Calculated properties

[r²SCAN + harmonic transition-state theory] near-interface Si dangling bond with three O neighbours in SiO2/Si(001) (model 3), 3.6 Å into the amorphous SiO2 from interface 2, total charge 0, reaction: Si• + H2S → Si-SH + H (remark: one path at one site in one model; only H's modes are counted, with one too many at the saddle; no tunnelling; not checked against measurements): deuterium kinetic isotope effect (k_H/k_D) for the backward reaction at 125 °C = 0.9, deuterium kinetic isotope effect (k_H/k_D) for the backward reaction at 400 °C = 1.0